Simulation summary

compound; case; theory; remark; energy relative to the bulk rutile (P42/mnm) phase and free HF and H2O at 0 K [meV per cation]; bulk energy of the corresponding polymorph with respect to rutile (P42/mnm) [meV per cation]
substrate-free ultrathin film of anatase-type TiO2 (parent space group I41/amd, (112) orientation, 6 cation layers); 1 O replaced by 2 F apiece on each surface per 29 Å² cell; r2SCAN+rVV10; "not checked against measurements; these methods wrongly put other TiO2 phases below rutile"; 67.2; -4.3